formula & symmetry & theory & electron density of states mass [m_e] & effective density of conduction states at 300 K [per cm³] & distance to the next conduction band [eV] & hole mass [m_e] & hole density of states mass [m_e] & effective density of valence states at 300 K [per cm³] \\
\hline
Cs$_4$Re$_6$(CN)$_4$S$_9$ & P$\bar{1}$ & r²SCAN+rVV10 & 4.4 & 2.3e+20 & 0.00 & 1.8 & 3.4 & 1.6e+20 \\